[r2SCAN meta-GGA] monolayer MoS₂ with O substituting for S at 8.6 per nm², recoil ejection of MoO from the surface, kick along the outward surface normal applied to MoO as a unit, bridging ligands included, 3 Mo-S, 2 Mo-O and 2 O-Mo surface bonds, Mo 1.63 Å beneath the topmost atom, 1.40 nm² supercell, T = 0 K (remark: on a coarse k-mesh that may miss the band edges): calculated pre-kick E_gap of the slab = 1.07 eV
[B3LYP-D4/C-PCM] third transition state in the aqueous cleavage of the Zr-O bond of Zr(OH)3-OZr(OH)3 (a cluster model of ZrO2) by two HF, 3 further explicit waters, etchant at 1 mol/L, its parts already together, a path on which the metal first binds the new group; at this point: Zr-F forms: length of the Zr–O bond to the leaving group = 2.136 angstrom, magnitude of the imaginary frequency ν‡ = 109 cm^-1, Zr···F distance for the bond being formed = 2.857 angstrom, forming bond–leaving group bond angle = 68 deg